Simulation summary

PBEsol ΔSCF on r2SCAN geometries run on wurtzite GaN, As_N-Be_Ga complex, charge +1, atom: N with 1 Be at 1.74 Å, 2 Ga at 2.02 Å and 1 As at 2.22 Å, 1.7 Å from the defect (remark: such values missed their lab check; less sure, as charge may have moved towards the hole) finished: core-level N 1s binding-energy shift (relative to the perfect crystal) = 0.81 eV
HSE06 ΔSCF on r2SCAN+rVV10 geometries run on Si3N4(0001) (β phase, NH2: 6.0 nm⁻², NH: 6.0 nm⁻²), N atom (in C9H24N3Zr; bonded to 2 C and Zr; one of 3 alike) of the adsorbed product of the step N-H* + Zr(NEtMe)4 → N-Zr(NEtMe)3* + HNEtMe, at a coverage of 0.67/nm² (remark: not checked against measurements; the product may have lower forms) finished: core-level N 1s binding-energy shift (relative to N bonded to 2 C and Zr in gaseous Zr(NEtMe)4) = -1.44 eV